## ScSb$_{3}$Se$_{3}$Te$_{3}$ [Cm]
HSE06+D3(BJ) results
computed maximum bandgap in the neighbourhood of the Fermi energy: 0.434 eV
computed HOMO-LUMO energy gap ΔE$_{HL}$: 0.434 eV

## Cd5ZnS2Se4 [Cm], neutral Se-on-S antisite (site 2 of 2), 36-atom cell
HSE06 hybrid DFT results
computed maximum bandgap in the neighbourhood of the Fermi energy: 1.761 eV
computed HOMO-LUMO energy gap ΔE$_{HL}$: 1.761 eV

## Cs$_{3}$As$_{2}$Cl$_{9}$ [P$\bar{3}$m1], cesium-site barium (site 2 of 2), sublattice concentration 1/6
PBEsol+D3(BJ) results
remark: doubtful
computed maximum bandgap in the neighbourhood of the Fermi energy: 1.388 eV

## KInCl$_{3}$ [R3], indium-site cadmium (site 1 of 2), sublattice concentration 1/8
SCAN+rVV10 results
computed maximum bandgap in the neighbourhood of the Fermi energy: 1.597 eV
computed HOMO-LUMO energy gap ΔE$_{HL}$: 0.000 eV